First-principles data

At the rev-vdW-DF2 level, Ti(CH3CH(CH3)O)3(CH3C(CH3)O) adsorbed on Si/Ti-terminated C54-TiSi2(131) (axes a < b < c) shows a minimum adsorbate–surface Ti–Si distance of 2.61 Å, a nearest-neighbor distance from adsorbate Ti to surface Ti of 3.02 Å, a minimum adsorbate–surface O–Ti distance of 1.99 Å, a minimum adsorbate–surface C–Si distance of 1.95 Å, a maximum C-C bond length within the adsorbate of 1.53 Å and a longest Ti-O bond length in the adsorbate of 2.10 Å.